Simulation summary

Formula; Symmetry; System; Functional; Electronic density of states near the Fermi level (within about 0.2 eV) [states/eV per atom]
MgSn2P2; R-3m; -; r2SCAN+D3(BJ); 0.252
V6CrGe; Pm-3, #200; uniaxial [001] strain of +2.4%; LDA; 0.901
NbSn2; P6422, #181; -; TM; 0.576
ZrPtGe2; P4/nmm, #129; at 8 GPa; r2SCAN-L; 0.457